Calculated properties

r2SCAN+rVV10 predicts that Tl3S5 (P-1) has a dNN(S–S) of 2.05 Å and a minimum Tl–S interatomic distance of 3.01 Å.